Task: estimate the ωB97M-V/SMD//B3LYP-D4 result for the aqueous cleavage of the Si-H bond of Si(OSiH3)3-H (a cluster model of silicon's native oxide) by NH3 (3 further explicit waters, etchant at 1 mol/L, associative path) (remark: this method missed its lab check).
Answer: gas-phase electronic part of the Gibbs energy barrier at 25 °C 58.4 kJ/mol, continuum solvation part of the Gibbs energy barrier at 25 °C -6.5 kJ/mol, zero-point part of the Gibbs energy barrier at 25 °C 9.7 kJ/mol, thermal enthalpy part of the Gibbs energy barrier at 25 °C -10.5 kJ/mol and entropic (-TΔS) part of the Gibbs energy barrier at 25 °C 81.9 kJ/mol

Q: What does ωB97M-V/SMD//B3LYP-D4 give for the aqueous oxidation of the Ge-H bond of GeH3-H by H2O2 (3 further explicit waters, etchant at 1 mol/L, one-step oxidation) (remark: this method missed its lab check; B3LYP-D4 and ωB97M-V disagree, so the saddle may be misplaced; probably too high, as this functional overestimates saddles with a long O-O bond; ωB97M-V's barriers for Ge and SiGe are far above those from measured etch rates)?
A: The gas-phase electronic part of the Gibbs energy barrier at 25 °C is 106.0 kJ/mol, the continuum solvation part of the Gibbs energy barrier at 25 °C is 37.0 kJ/mol, the zero-point part of the Gibbs energy barrier at 25 °C is -8.7 kJ/mol, the thermal enthalpy part of the Gibbs energy barrier at 25 °C is 1.4 kJ/mol and the entropic (-TΔS) part of the Gibbs energy barrier at 25 °C is 34.4 kJ/mol.

Q: What does ωB97M-V/SMD//B3LYP-D4 give for Ge–Si bond cleavage in GeH(OH)2-SiH3 (a cluster model of SiGe) by HF in aqueous solution (3 additional explicit H₂O, etchant at 1 mol L⁻¹, associative reaction path) (remark: this method missed its lab check; ωB97M-V's barriers for Ge and SiGe are far above those from measured etch rates)?
A: The gas-phase electronic part of the Gibbs energy barrier at 25 °C is 121.9 kJ/mol, the continuum solvation part of the Gibbs energy barrier at 25 °C is -17.6 kJ/mol, the zero-point part of the Gibbs energy barrier at 25 °C is 3.4 kJ/mol, the thermal enthalpy part of the Gibbs energy barrier at 25 °C is -0.5 kJ/mol and the entropic (-TΔS) part of the Gibbs energy barrier at 25 °C is 49.8 kJ/mol.

Task: estimate the ωB97M-V/SMD//B3LYP-D4 result for the oxidation of the Si-Ge bond in the SiGe cluster model SiHF2-GeH3 by aqueous peracetic acid (reactants plus 3 explicit H2O, etchant conc. 1 M, multistep oxidative route) (remark: this method missed its lab check; ωB97M-V's barriers for Ge and SiGe are far above those from measured etch rates).
Answer: gas-phase electronic part of the Gibbs energy barrier at 25 °C 23.1 kJ/mol, continuum solvation part of the Gibbs energy barrier at 25 °C -29.0 kJ/mol, zero-point part of the Gibbs energy barrier at 25 °C 1.4 kJ/mol, thermal enthalpy part of the Gibbs energy barrier at 25 °C 0.5 kJ/mol and entropic (-TΔS) part of the Gibbs energy barrier at 25 °C 52.9 kJ/mol

Task: estimate the ωB97M-V/SMD//B3LYP-D4 result for the aqueous cleavage of the Ge-Si bond of GeH(SiH3)F-SiH3 (a cluster model of SiGe) by HF (3 further explicit waters, etchant at 1 mol/L, associative path) (remark: this method missed its lab check; ωB97M-V's barriers for Ge and SiGe are far above those from measured etch rates).
Answer: gas-phase electronic part of the Gibbs energy barrier at 25 °C 148.2 kJ/mol, continuum solvation part of the Gibbs energy barrier at 25 °C -33.7 kJ/mol, zero-point part of the Gibbs energy barrier at 25 °C -7.0 kJ/mol, thermal enthalpy part of the Gibbs energy barrier at 25 °C 2.8 kJ/mol and entropic (-TΔS) part of the Gibbs energy barrier at 25 °C 44.4 kJ/mol

Q: What does ωB97M-V/SMD//B3LYP-D4 give for Si–N bond cleavage in Si(NH2)3-N(CH3)SiH3 (a cluster model of SiCN) by HF in aqueous solution (3 additional explicit H₂O, etchant at 1 mol L⁻¹, associative reaction path) (remark: this method missed its lab check; probably overstates the barrier, as another protonated group would leave first; ωB97M-V's Si-N barriers are far below those from measured etch rates)?
A: The gas-phase electronic part of the Gibbs energy barrier at 25 °C is 24.0 kJ/mol, the continuum solvation part of the Gibbs energy barrier at 25 °C is 36.7 kJ/mol, the zero-point part of the Gibbs energy barrier at 25 °C is -14.2 kJ/mol, the thermal enthalpy part of the Gibbs energy barrier at 25 °C is -0.2 kJ/mol and the entropic (-TΔS) part of the Gibbs energy barrier at 25 °C is 0.0 kJ/mol.

Q: What does ωB97M-V/SMD//B3LYP-D4 give for the aqueous oxidation of the Si-Si bond of SiH2(OH)-Si(SiH3)2GeH3 (a cluster model of SiGe) by peracetic acid (reactants plus 3 explicit H2O, etchant conc. 1 M, multistep oxidative route) (remark: this method missed its lab check)?
A: The gas-phase electronic part of the Gibbs energy barrier at 25 °C is 2.5 kJ/mol, the continuum solvation part of the Gibbs energy barrier at 25 °C is 5.8 kJ/mol, the zero-point part of the Gibbs energy barrier at 25 °C is 8.5 kJ/mol, the thermal enthalpy part of the Gibbs energy barrier at 25 °C is -4.7 kJ/mol and the entropic (-TΔS) part of the Gibbs energy barrier at 25 °C is 67.3 kJ/mol.

Task: estimate the ωB97M-V/SMD//B3LYP-D4 result for the aqueous cleavage of the Si-Si bond of SiH(OH)-SiH2 in the ring SiH(OH)(SiH2)4 (a cluster model of amorphous silicon) by F⁻ (3 additional explicit H₂O, etchant at 1 mol L⁻¹, associative reaction path) (remark: this method missed its lab check).
Answer: gas-phase electronic part of the Gibbs energy barrier at 25 °C -144.5 kJ/mol, continuum solvation part of the Gibbs energy barrier at 25 °C 109.6 kJ/mol, zero-point part of the Gibbs energy barrier at 25 °C 10.6 kJ/mol, thermal enthalpy part of the Gibbs energy barrier at 25 °C -3.3 kJ/mol and entropic (-TΔS) part of the Gibbs energy barrier at 25 °C 64.0 kJ/mol

Q: What does ωB97M-V/SMD//B3LYP-D4 give for the rupture of the Si–Cl bond of the post-halogen-etch silicon model cluster Si(SiH3)3–Cl by HF(aq) (3 additional explicit H₂O, etchant at 1 mol L⁻¹, associative reaction path) (remark: this method missed its lab check; rough, as its top isn't a saddle; a lower path may exist)?
A: The gas-phase electronic part of the Gibbs energy barrier at 25 °C is 246.6 kJ/mol, the continuum solvation part of the Gibbs energy barrier at 25 °C is -238.3 kJ/mol, the zero-point part of the Gibbs energy barrier at 25 °C is 6.3 kJ/mol, the thermal enthalpy part of the Gibbs energy barrier at 25 °C is 2.4 kJ/mol and the entropic (-TΔS) part of the Gibbs energy barrier at 25 °C is 44.2 kJ/mol.

Task: estimate the ωB97M-V/SMD//B3LYP-D4 result for the aqueous cleavage of the Ge-O bond of GeH3-OH by HF with H3O⁺ (3 further explicit waters, etchant at 1 mol/L, its parts already together, associative path) (remark: this method missed its lab check; rough, as its top isn't a saddle).
Answer: gas-phase electronic part of the Gibbs energy barrier at 25 °C -67.8 kJ/mol, continuum solvation part of the Gibbs energy barrier at 25 °C 22.6 kJ/mol, zero-point part of the Gibbs energy barrier at 25 °C 14.6 kJ/mol, thermal enthalpy part of the Gibbs energy barrier at 25 °C 1.6 kJ/mol and entropic (-TΔS) part of the Gibbs energy barrier at 25 °C 43.4 kJ/mol

Task: estimate the ωB97M-V/SMD//B3LYP-D4 result for the aqueous cleavage of the Si-N bond of Si(NHSiH3)(OSiH3)(OH)-NHSiH3 (a cluster model of silicon oxynitride) by water (3 further explicit waters, in pure water, associative path) (remark: this method missed its lab check; ωB97M-V's Si-N barriers are far below those from measured etch rates).
Answer: gas-phase electronic part of the Gibbs energy barrier at 25 °C 19.0 kJ/mol, continuum solvation part of the Gibbs energy barrier at 25 °C -6.4 kJ/mol, zero-point part of the Gibbs energy barrier at 25 °C 16.9 kJ/mol, thermal enthalpy part of the Gibbs energy barrier at 25 °C -8.5 kJ/mol and entropic (-TΔS) part of the Gibbs energy barrier at 25 °C 65.7 kJ/mol

Q: What does ωB97M-V/SMD//B3LYP-D4 give for Ge–Sn bond cleavage in Ge(OH)3-SnH3 (a cluster model of GeSn) by HF in aqueous solution (3 additional explicit H₂O, etchant at 1 mol L⁻¹, associative reaction path) (remark: this method missed its lab check)?
A: The gas-phase electronic part of the Gibbs energy barrier at 25 °C is 70.0 kJ/mol, the continuum solvation part of the Gibbs energy barrier at 25 °C is 16.1 kJ/mol, the zero-point part of the Gibbs energy barrier at 25 °C is -4.4 kJ/mol, the thermal enthalpy part of the Gibbs energy barrier at 25 °C is -1.3 kJ/mol and the entropic (-TΔS) part of the Gibbs energy barrier at 25 °C is 54.5 kJ/mol.